Computed values

interstitial F atom beneath the Pd(111) surface, most favorable subsurface site in the top 2.15 Å for the most weakly adsorbed atom at a coverage of 10.1 F atoms per nm² (6 per supercell), the rest left on the surface
functional: rev-vdW-DF2
remark: this method missed its lab check on pure metals; a host atom moved far off its site; metastable, as a structure with a displaced host atom lies lower; reference state: metastable, as a structure with a displaced host atom lies lower
energy relative to F on the surface: 0.48 eV

Ge(OH)<sub>3</sub>-SiH<sub>3</sub> Ge-Si bond oxidation by peracetic acid (PAA) with HF in water, cluster model of SiGe, stepwise oxidation by 1 molar preassociated etchant with 3 added explicit waters
functional: PBE0-D3(BJ)/SMD//B3LYP-D4
remark: this method missed its lab check; the vibrations don't confirm a saddle
Gibbs energy of the eighth transition state relative to the separated reactants (H transfer, 25 °C): 17.5 kJ/mol

ruthenium (#194), interstitial-interstitial B–C complex, periodic simulation cell of 96 sites
functional: PBEsol on rescaled r²SCAN geometries
remark: not checked against measurements; may not be converged with the cell's size; only an order of magnitude, with no vibrational entropy
log10 of the equilibrium pairing constant (the pairs' concentration over the product of the lone atoms', all per host atom, in dilute solution at 100 °C): 0.8
log10 of the equilibrium pairing constant (the pairs' concentration over the product of the lone atoms', all per host atom, in dilute solution at 400 °C): 0.6

3C-silicon carbide (#216), B atom occupying a C lattice site adjacent to a B atom occupying a C lattice site (B<sub>C</sub>–B<sub>C</sub>), 3C polytype, charge +1, spin 1/2, about Cs symmetry, nucleus: Si with 3 C at 1.88 to 1.89 Å and 1 B at 1.96 Å, 1.96 Å from the atom with the most spin, mean of 2 alike
functional: DD-PBE0 on HSE06 geometries
remark: probably depends on the cell's size
net spin on the atom (in its Voronoi cell): 0.016 electrons

parallel-stacked bilayer MoS<sub>2</sub> along the AbA BcB → AbA CaC sliding path, biaxial strain of -4%, stacking sequence read from the bottom up, capital letters denote anions
functional: optB86b-vdW
remark: not checked against measurements; this method probably binds layers somewhat too strongly
interlayer binding energy: 25.62 meV/Å²
sliding barrier: 12.79 meV per unit cell
sliding barrier per area: 1.603 meV/Å²

CH<sub>2</sub>CHCHC* → CHCHCHC* + H* on Si-terminated HfSi(210) (b < c < a)
functional: rev-vdW-DF2
remark: this method missed its lab check
activation barrier from the adsorbed reactant: 1.00 eV

oxygen monovacancy in the near-interface region of HfO<sub>2</sub>/SiO<sub>2</sub> on (001) Si<sub>0.75</sub>Ge<sub>0.25</sub> under Si-matched in-plane strain, 2.6 Å into the amorphous SiO2 from interface 1, the upper (001) face of Si0.75Ge0.25 against SiO2, total charge 0, reaction: among the atoms of Si-Si + HF, a step that breaks F-H and forms Hf-O, O-Hf, Si-H and Si-F
functional: r²SCAN+rVV10 + transition-state theory with a kT/h prefactor
remark: one path at one site in one model; a more direct path may be much lower; the reactants have a lower arrangement; not checked against measurements
log10 of the zero-point-corrected forward rate per second (at 125 °C): 5.7
log10 of the zero-point-corrected forward rate per second (at 400 °C): 8.9

initially bare Au(100), after adsorbing 0.7 Cl per nm², 1.34 nm² cell
functional: r²SCAN+rVV10
remark: this method missed its lab check on level shifts
work function: 5.35 eV
change in work function from the unmodified surface: 0.23 eV